Calculated properties

[PBEsol] In5AlAs6 in P-4m2, tetragonal: lowest Γ-point phonon frequency excluding acoustic modes (imaginary reported as negative) = 38.87 1/cm, directionally averaged lattice thermal conductivity κL at room temperature = 13.82 W/(m·K), lattice thermal conductivity perpendicular to the c axis at room temperature = 15.40 W/(m·K), average lattice thermal conductivity of the isotopically pure crystal at room temperature = 13.84 W/(m·K)
[PBEsol] Mg3V2O8 in R-3m (remark: without LO-TO splitting): highest optical phonon frequency at Γ = 860 1/cm
[PBEsol] NbVInC in P-3m1: V/N = 14.3 Å3/atom
[r²SCAN+D3(BJ)] ZrPtS3Te in P3m1 (remark: without LO-TO splitting): highest optical phonon frequency at Γ = 329 1/cm
[PBEsol] BaMg3Se4 in Pm-3m, cubic (remark: doubtful): average ε∞ = 7.574, orientationally averaged refractive index in the long-wavelength limit = 2.752
[PBEsol] ScAgCd2 in Fm-3m, on the lattice of ScAgZn2 (remark: without LO-TO splitting): highest optical phonon frequency at Γ = 286 1/cm
[PET-OMat-S+D3(BJ) (machine-learned potential)] Y2S2BrI in Pmm2 (remark: without LO-TO splitting): highest optical phonon frequency at Γ = 310 1/cm
[SCAN+rVV10] MgWSe4 in C2/c, monoclinic: heat of formation = -0.48 eV/atom